Simulation summary

the Ni(111)/X1 oxyorthosilicate-structured La₂SiO₅(1̄01) interface was studied in r²SCAN+rVV10 with HSE06 band edges, where its φ_Bn equals 2.83 eV.
Within r²SCAN+rVV10, Fm-3m PbSe(100) on Fm-3m Xe(100) is found to have an interfacial work of separation of 0.180 J/m², a shortest distance across the interface of 4.25 Å and an interfacial dipole shift of 0.189 eV.